Calculated properties

When Zr8SiGe3 (#89) is calculated with DFT (r2SCAN), the formation enthalpy is -0.8 eV/atom.

When Y3SbTe2 (#164) (same cell size and shape as In3SbTe2) is calculated with DFT-PBEsol, the density of states within about 0.2 eV of the Fermi energy is 0.485 states/eV per atom, the polarization-averaged intraband plasma energy is 4.866 eV, the Drude ħω_p (ab-plane component) is 4.920 eV, the c-axis Drude plasma frequency is 4.756 eV, the bulk resistivity × MFP, directional mean is 15.51 10⁻¹⁶ Ω m² and the basal-plane ρλ is 15.17 10⁻¹⁶ Ω m².